Simulation summary

| formula | space group | system | functional | remark | energy of substitution [eV] |
|---|---|---|---|---|---|
| CdI2-type SnSe₂ | - | Lu-on-Sn substitution (LuSn), on 1 of 9 sublattice sites | HSE06+D3(BJ) | doubtful: it includes the strain energy of another functional's geometry | -2.45 |
| theta-Al₂O₃ | - | Nb-on-Al substitution (NbAl) (6-fold site), on 1 of 12 sublattice sites | GAM | doubtful: it includes the strain energy of another functional's geometry | 3.28 |
| YRuCo₂Ga₄ | R3̄m | Sn-on-Ga substitution (SnGa) (13-fold site), on 1 of 16 sublattice sites | r2SCAN+SOC | doubtful: it includes the strain energy of another functional's geometry | 0.88 |
| Ga₄AlP₂Sb₃ | R3m | Zn-on-Ga substitution (ZnGa) (site 3 of 4), on 1 of 16 sublattice sites | HSE06 | - | 0.24 |
| KNbO₃ | Pm | As-on-Nb substitution (AsNb), on 1 of 8 sublattice sites | PET-OMat-S+D3(BJ) (machine-learned potential) | - | 5.83 |
| monoclinic Pt₃Si | - | Sn-on-Si substitution (SnSi), on 1 of 8 sublattice sites | r²SCAN | - | 1.24 |
| YScRhNi | F4̄3m | Ti-on-Sc substitution (TiSc), on 1 of 8 sublattice sites | PBEsol | - | 0.71 |
| NiAl₃ | Pnma | Cd-on-Al substitution (CdAl) (3-fold site), on 1 of 24 sublattice sites | mBEEF | doubtful: it includes the strain energy of another functional's geometry | 1.07 |